Calculated properties

Ge3InN5 (Pm) by r2SCAN → heat of formation -0.10 eV per atom